amorphous indium gallium zinc oxide with an atomic ratio of In:Ga:Zn = 4:2:3, O atom (bonded to 1 In and 3 Zn; 3.74 Å from the defect) at an O vacancy with one H 3.7 Å away (charge -1; as H on metal; the missing O was bonded to 1 In, 1 Ga and 2 Zn; the metals nearest to the vacant site are Zn at 1.6 Å, In at 2.0 Å, In at 2.2 Å, Zn at 2.3 Å and Ga at 3.0 Å) | LAK on r2SCAN geometries (remark: such values missed their lab check; a learned potential made the glass; it may ionize in a larger cell; metals trap two of the electrons, and in HSE06 such forms are almost never as stable as charge +1) | quadrupole coupling C_Q of ¹⁷O: -3.13 MHz
amorphous In-Ga-Zn oxide (In:Ga:Zn = 2:1:1), O atom (bonded to 2 In and 2 Zn at 1.93 to 2.20 Å), defect-free, quenched sample 8 | r²SCAN (remark: such values missed their lab check; a learned potential made the glass; the sign means little, as η is near 1) | quadrupole coupling C_Q of ¹⁷O: -0.63 MHz | field-gradient asymmetry η: 0.91
amorphous indium gallium zinc oxide with an atomic ratio of In:Ga:Zn = 3:2:1, O atom (bonded to 2 In and 2 Zn; to 3 In and 2 Zn without the defect; 2.54 Å from the defect) at an O vacancy holding one H (charge +1; as H on metal; the missing O was bonded to 1 In, 1 Ga and 1 Zn; nearest metals Ga at 1.8 Å, Zn at 1.9 Å, In at 2.3 Å, Ga at 3.2 Å and Ga at 3.5 Å) | LAK on r2SCAN geometries (remark: such values missed their lab check; a learned potential made the glass) | quadrupole coupling C_Q of ¹⁷O: -1.52 MHz
amorphous InGaZnO4 with a low mass density of 5.53 g cm⁻³, O atom (bonded to 1 In and 2 Ga; 3.70 Å from the defect) at interstitial H (charge +1; as a hydroxyl; nearest metals In at 2.7 Å, In at 2.8 Å, In at 3.0 Å, Ga at 3.2 Å and Ga at 3.3 Å) | r²SCAN (remark: such values missed their lab check; a learned potential made the glass; includes a lasting rearrangement of the glass) | quadrupole coupling C_Q of ¹⁷O: 5.35 MHz | field-gradient asymmetry η: 0.76
amorphous In-Ga mixed oxide with a molar In-to-Ga ratio of 1:1, O atom (bonded to 3 In and 1 Ga; 3.72 Å from the defect) at an O vacancy holding one H (charge -1; as H on metal; the missing O was bonded to 2 In and 2 Ga; nearest metals Ga at 2.3 Å, In at 2.3 Å, Ga at 2.5 Å, In at 2.7 Å and Ga at 2.8 Å) | HSE06 on r2SCAN geometries (remark: such values missed their lab check; a learned potential made the glass; it may ionize in a larger cell; metals trap two of the electrons, and in HSE06 such forms are almost never as stable as charge +1) | quadrupole coupling C_Q of ¹⁷O: 2.42 MHz
amorphous In-Zn mixed oxide with a molar In-to-Zn ratio of 1:5, O atom (bonded to 5 Zn; to 4 Zn without the defect; 3.59 Å from the defect) at interstitial H (charge +1; as a hydroxyl; nearest metals Zn at 2.4 Å, Zn at 2.4 Å, Zn at 2.5 Å, Zn at 2.8 Å and Zn at 2.8 Å) | HSE06 on r2SCAN geometries (remark: such values missed their lab check; a learned potential made the glass; the sign means little, as η is near 1) | quadrupole coupling C_Q of ¹⁷O: -2.74 MHz
amorphous In-Zn mixed oxide with a molar In-to-Zn ratio of 2:1, O atom (bonded to 2 In and 2 Zn; 2.81 Å from the defect) at an O vacancy holding one H (charge -1; as H on metal; the missing O was bonded to 2 In and 2 Zn; nearest metals Zn at 2.1 Å, Zn at 2.2 Å, In at 2.5 Å, In at 2.5 Å and In at 3.2 Å) | HSE06 on r2SCAN geometries (remark: such values missed their lab check; a learned potential made the glass; the structure isn't a minimum in HSE06; it may ionize in a larger cell; metals trap two of the electrons, and in HSE06 such forms are almost never as stable as charge +1; includes a lasting rearrangement of the glass) | quadrupole coupling C_Q of ¹⁷O: 1.39 MHz
amorphous In-Ga mixed oxide with a molar In-to-Ga ratio of 3:1, O atom (bonded to 3 In; 3.55 Å from the defect) at an O vacancy (charge 0; the missing O was bonded to 4 In; nearest metals In at 1.7 Å, In at 2.2 Å, In at 2.4 Å, In at 2.8 Å and In at 3.3 Å) | r²SCAN (remark: such values missed their lab check; a learned potential made the glass; it may ionize in a larger cell) | quadrupole coupling C_Q of ¹⁷O: 6.58 MHz | field-gradient asymmetry η: 0.37
amorphous In-Ga-Zn oxide (In:Ga:Zn = 1:4:1), O atom (bonded to 1 In and 2 Ga; 2.60 Å from the defect) at an O vacancy holding one H (charge -1; as H on metal; the missing O was bonded to 2 Ga and 1 Zn; nearest metals Zn at 1.6 Å, Ga at 1.7 Å, Ga at 1.9 Å, Ga at 3.2 Å and Ga at 3.2 Å) | LAK on r2SCAN geometries (remark: such values missed their lab check; a learned potential made the glass; metals trap two of the electrons, and in HSE06 such forms are almost never as stable as charge +1) | quadrupole coupling C_Q of ¹⁷O: 2.61 MHz
amorphous Ga-Zn mixed oxide with a molar Ga-to-Zn ratio of 1:1, O atom (neighbours Ga at 1.90 Å (which has 4 O), Zn at 1.95 Å (5 O), Zn at 1.96 Å (4 O); 2.51 Å from the defect) at interstitial H (charge -1; as H on metal; nearest metals Zn at 1.6 Å, Ga at 1.8 Å, Zn at 2.4 Å, Ga at 3.0 Å and Zn at 3.1 Å) | HSE06 on r2SCAN geometries (remark: such values missed their lab check; a learned potential made the glass; usually not the lowest form at this charge) | quadrupole coupling C_Q of ¹⁷O: 4.45 MHz | field-gradient asymmetry η: 0.21
amorphous Ga-Zn mixed oxide with a molar Ga-to-Zn ratio of 5:1, O atom (bonded to 2 Ga and 1 Zn; 2.58 Å from the defect) at an O vacancy holding two H (charge +2; as one H on metal and a hydroxyl; the missing O was bonded to 3 Ga; nearest metals Ga at 1.8 Å, Ga at 2.0 Å, Ga at 2.2 Å, Ga at 3.1 Å and Zn at 3.6 Å) | LAK on r2SCAN geometries (remark: such values missed their lab check; a learned potential made the glass) | quadrupole coupling C_Q of ¹⁷O: 4.90 MHz
amorphous indium gallium zinc oxide with an atomic ratio of In:Ga:Zn = 3:1:1, O atom (bonded to 2 In and 2 Ga; to 2 In and 1 Ga without the defect; 3.81 Å from the defect) at interstitial H (charge -1; as a hydroxyl; nearest metals In at 2.4 Å, In at 2.7 Å, In at 2.7 Å, In at 3.0 Å and Ga at 3.2 Å) | LAK on r2SCAN geometries (remark: such values missed their lab check; a learned potential made the glass; the structure isn't a minimum in HSE06; it may ionize in a larger cell; metals trap two of the electrons, and in HSE06 such forms are almost never as stable as charge +1) | quadrupole coupling C_Q of ¹⁷O: 2.33 MHz